ωB97X-V gives the transition state of the gas-phase ligand exchange W(CH3)F5 + Al(CH3)3 → W(CH3)2F4 + Al(CH3)2F (singlet path, step 2 of 2) an aluminum–fluorine distance for the bond that the reaction forms of 1.69 Å and a bond order (Mayer) of the Al–F bond formed on going from reactants to products of 0.89.